Crystal, Space group, Functional, Lattice constant a [Å], Lattice constant c [Å], measured
Ti2GeC MAX phase, #194, HSE, 3.057, 12.944, "a = 3.07, c = 12.93 Å (MAX phase)"